DFT (PBEsol) gives Lu₄Al₃N₇ (R3m, No. 160) a lowest optical phonon at the zone centre (negative if imaginary) of 53.27 cm⁻¹.

PBEsol+D3(BJ) gives InAl4PAs4 (R3m) (+0.75% uniaxial strain along [0001]) a computed smallest direct gap of 1.095 eV.

hybrid DFT (HSE06) predicts that CdSiN₂ (I4̄2d, No. 122) has a density of 5.973 g/cm³, a mean distance to the nearest neighbour of 1.878 Å, a lattice constant a of 4.785 Å, a lattice constant c of 8.184 Å and a mean distance from Si to its 4 nearest neighbours of 1.747 Å.

MS-B86bl gives NbW3 (Immm) (at 8 GPa) a volume of 16 Å³/atom.

RS-DDH+SOC predicts that K2Li2TiSe4 (C222) (on the lattice of K2Li2TiTe4) has a computed band gap of 3.9 eV.

DFT (PBEsol) predicts that Li₂AgBiCl₆ (R3, No. 146) has a bulk modulus of 28 GPa.

DFT (LDA) predicts that ordered CdSe₀.₈Te₀.₂ (R3m, No. 160) has an energy of formation of -0.5 eV/atom.

DFT (r2SCAN) gives ordered Ti₀.₅Zr₁.₅Cu (P4mm, No. 99) a volume of 18 Å³/atom.